DFT results

Task: estimate the GGA-PBEsol result for rhombohedral Sc$_{2}$MoS [#166] (remark: doubtful: the cell is unstable against strain in DFT).
Answer: C11 137.9 GPa, C12 98.13 GPa, C13 83.20 GPa, C33 166.1 GPa and C44 -7.77 GPa

Task: estimate the MACE-MPA-0 (machine-learned potential) result for tetragonal CdHgSn$_{2}$S$_{4}$ [#121].
Answer: C11 39.97 GPa, C12 34.77 GPa, C13 35.28 GPa, C33 44.81 GPa and C44 -36.27 GPa

Q: What does PET-OMAD-S (machine-learned potential) give for tetragonal CaHfN$_{2}$ [#141]?
A: The C11 is 376.2 GPa, the C12 is 85.80 GPa, the C13 is 80.58 GPa, the C33 is 334.5 GPa and the C44 is -163.3 GPa.

Task: estimate the SevenNet-l3i5+D3(BJ) (machine-learned potential) result for trigonal Zn$_{3}$SiSe$_{2}$F$_{6}$ [#164].
Answer: C11 65.44 GPa, C12 76.34 GPa, C13 11.26 GPa, C33 27.24 GPa and C44 -7.45 GPa

Q: What does PET-OMAD-S (machine-learned potential) give for tetragonal CsNaBr$_{2}$ [#129] (remark: doubtful: the cell is unstable against strain in DFT)?
A: The C11 is -18.73 GPa, the C12 is 52.39 GPa, the C13 is 4.26 GPa, the C33 is 23.19 GPa and the C44 is 2.64 GPa.

Q: What does SevenNet-l3i5+D3(BJ) (machine-learned potential) give for tetragonal Sr$_{2}$Y$_{2}$O$_{5}$ [#123] (remark: doubtful: the cell is unstable against strain in DFT)?
A: The C11 is 121.5 GPa, the C12 is 165.8 GPa, the C13 is 53.46 GPa, the C33 is 124.2 GPa and the C44 is 24.77 GPa.

Task: estimate the WC result for Cu2SrSe2 [P-3m1] (remark: doubtful: the cell is unstable against strain in DFT).
Answer: C11 119.7 GPa, C12 48.31 GPa, C13 43.78 GPa, C33 122.6 GPa and C44 -34.02 GPa

Q: What does SevenNet-0 (machine-learned potential) give for rhombohedral NiInSn [#160]?
A: The C11 is 52.46 GPa, the C12 is 54.25 GPa, the C13 is 46.64 GPa, the C33 is 81.51 GPa and the C44 is -15.73 GPa.

Task: estimate the PET-OMAD-S (machine-learned potential) result for RuPt [Pm-3m] (remark: doubtful: the cell is unstable against strain in DFT).
Answer: C11 119.6 GPa, C12 358.7 GPa and C44 199.9 GPa

Task: estimate the GGA-PBEsol result for tetragonal NaClF [#139] (remark: doubtful: the cell is unstable against strain in DFT).
Answer: C11 67.42 GPa, C12 9.02 GPa, C13 10.82 GPa, C33 76.66 GPa and C44 -6.16 GPa

Q: What does MACE-MPA-0 (machine-learned potential) give for trigonal Ni$_{8}$AuInSn$_{2}$ [#156]?
A: The C11 is 231.3 GPa, the C12 is 129.4 GPa, the C13 is 107.0 GPa, the C33 is 187.7 GPa and the C44 is 18.43 GPa.

Q: What does EAM (force field) give for MgAu2Al [Fm-3m]?
A: The C11 is 104.4 GPa, the C12 is 112.8 GPa and the C44 is 42.40 GPa.

Task: estimate the HSE result for rock-salt neptunium bismuthide (remark: doubtful: the cell is unstable against strain in DFT).
Answer: C11 179.1 GPa, C12 5.34 GPa and C44 -23.40 GPa

Task: estimate the EAM (force field) result for tetragonal Ta$_{2}$CoCu [#139].
Answer: C11 179.0 GPa, C12 193.4 GPa, C13 172.8 GPa, C33 216.0 GPa and C44 100.5 GPa

Q: What does SevenNet-0+D3(BJ) (machine-learned potential) give for trigonal Ca$_{2}$HgO$_{3}$ [#164] (remark: doubtful: the cell is unstable against strain in DFT)?
A: The C11 is 163.7 GPa, the C12 is 101.9 GPa, the C13 is 80.79 GPa, the C33 is 173.5 GPa and the C44 is -60.27 GPa.

Task: estimate the r²SCAN result for tetragonal ScMn$_{2}$Ge$_{4}$ [#139] (remark: doubtful: the cell is unstable against strain in DFT).
Answer: C11 87.03 GPa, C12 113.7 GPa, C13 23.28 GPa, C33 121.8 GPa and C44 -18.45 GPa

Task: estimate the PET-MAD-S 1.6 (machine-learned potential) result for cubic Mg$_{2}$In$_{6}$N [#225].
Answer: C11 27.77 GPa, C12 49.43 GPa and C44 -3.44 GPa

Q: What does GGA-PBEsol give for ScBN2 [R3m] (remark: doubtful: the cell is unstable against strain in DFT)?
A: The C11 is 122.5 GPa, the C12 is 217.7 GPa, the C13 is 124.9 GPa, the C33 is 522.5 GPa and the C44 is -192.5 GPa.

Task: estimate the GGA-PBEsol result for trigonal AgHf$_{2}$N$_{3}$ [#164] (remark: doubtful: the cell is unstable against strain in DFT).
Answer: C11 374.6 GPa, C12 150.7 GPa, C13 100.1 GPa, C33 208.9 GPa and C44 -46.83 GPa

Q: What does SevenNet-0 (machine-learned potential) give for tetragonal Lu$_{5}$CSe$_{4}$ [#79] (in the La$_{5}$CSe$_{4}$ lattice)?
A: The C11 is 8.89 GPa, the C12 is 3.11 GPa, the C13 is 16.22 GPa, the C33 is 35.83 GPa and the C44 is 21.68 GPa.

Task: estimate the PET-OMat-S (machine-learned potential) result for tetragonal Lu$_{4}$ScTl$_{5}$ [#123] (remark: doubtful: it relaxed to a cell whose proportions differ from the given one's by over 8%).
Answer: C11 60.07 GPa, C12 51.26 GPa, C13 57.38 GPa, C33 59.38 GPa and C44 28.34 GPa

Q: What does MACE-MPA-0+D3(BJ) (machine-learned potential) give for tetragonal YNbS$_{4}$ [#88]?
A: The C11 is 94.92 GPa, the C12 is 77.95 GPa, the C13 is 47.40 GPa, the C33 is 75.30 GPa and the C44 is -22.98 GPa.

Task: estimate the GGA-PBEsol result for SrPbF6 [R-3] (on the lattice of BaPbF6).
Answer: C11 23.54 GPa, C12 43.21 GPa, C13 12.93 GPa, C33 62.07 GPa and C44 -0.44 GPa

Q: What does PET-OMat-S (machine-learned potential) give for trigonal LaCu$_{3}$Sb$_{2}$ [#164]?
A: The C11 is 120.2 GPa, the C12 is 69.90 GPa, the C13 is 52.91 GPa, the C33 is 96.04 GPa and the C44 is -65.21 GPa.

Q: What does MACE-MPA-0 (machine-learned potential) give for hexagonal ZrWN$_{2}$ [#174]?
A: The C11 is 238.5 GPa, the C12 is 279.9 GPa, the C13 is 168.8 GPa, the C33 is 385.7 GPa and the C44 is 84.60 GPa.

Task: estimate the PET-OMat-S (machine-learned potential) result for Ti7Ru [I4/mmm].
Answer: C11 155.2 GPa, C12 101.0 GPa, C13 97.60 GPa, C33 145.2 GPa and C44 -13.72 GPa

Q: What does PET-OMAD-S+D3(BJ) (machine-learned potential) give for trigonal CdHfN$_{2}$ [#156] (in the ZnHfN$_{2}$ lattice)?
A: The C11 is 440.9 GPa, the C12 is 239.0 GPa, the C13 is 245.9 GPa, the C33 is 483.5 GPa and the C44 is -175.2 GPa.

Q: What does PET-OMat-S (machine-learned potential) give for trigonal CoAu$_{5}$In$_{2}$Bi$_{2}$ [#156]?
A: The C11 is 83.17 GPa, the C12 is 72.85 GPa, the C13 is 61.08 GPa, the C33 is 75.52 GPa and the C44 is 12.30 GPa.

Task: estimate the GGA-PBEsol result for trigonal Ba$_{2}$ZnO$_{3}$ [#164] (remark: doubtful: the cell is unstable against strain in DFT).
Answer: C11 48.45 GPa, C12 151.9 GPa, C13 69.50 GPa, C33 162.8 GPa and C44 32.12 GPa

Task: estimate the SevenNet-l3i5 (machine-learned potential) result for trigonal Ni$_{2}$Pd$_{4}$Cu$_{3}$Al$_{3}$ [#156].
Answer: C11 208.7 GPa, C12 146.7 GPa, C13 112.5 GPa, C33 258.3 GPa and C44 4.63 GPa

Q: What does CHGNet 0.3.0 (machine-learned potential) give for cubic Ba$_{2}$ReNiO$_{6}$ [#225] (in the Ba$_{2}$UNiO$_{6}$ lattice)?
A: The C11 is 29.62 GPa, the C12 is 112.2 GPa and the C44 is 36.29 GPa.

Task: estimate the SevenNet-l3i5 (machine-learned potential) result for tetragonal Fe$_{4}$IrCd$_{5}$ [#123].
Answer: C11 127.6 GPa, C12 152.9 GPa, C13 114.3 GPa, C33 157.5 GPa and C44 63.27 GPa